{"compound": "YSnF7", "space_group": "P21", "system": "substitutional Er on the Y site, substituted fraction x = 1/4", "method": "DFT-PBEsol", "lattice parameter along the a axis [Å]": 5.942, "b lattice parameter [Å]": 5.736, "c [Å]": 8.145, "average bond length at the dopant site (8 nearest neighbors) [Å]": 2.258, "relative change in volume per atom [%]": -0.128}